When CaCu2 [Imma] is calculated with SG4, the enthalpy of formation is -0.04 eV/atom. When La2YFe2RuSi6 [No. 12] is calculated with PBEsol, the volume per atom is 17.5 A^3/atom. When CoAgSn4 [No. 123] is calculated with PBEsol, the DOS within ~0.2 eV of EF is 0.501 states/eV per atom, the Hill shear modulus is 22.84 GPa, the VRH Young's modulus is 62.53 GPa, the elastic tensor component C11 is 113.4 GPa, the elastic tensor component C12 is 78.15 GPa and the elastic tensor component C13 is 58.70 GPa. We ran HISS on Hf2WAl3 [R-3m] (+3% uniaxial strain along [0001]) and found that its DOS within ~0.2 eV of EF is 0.442 states/eV per atom, its E_strain is 12.64 meV/atom and its uniaxial stress (tension positive) is 7.601 GPa.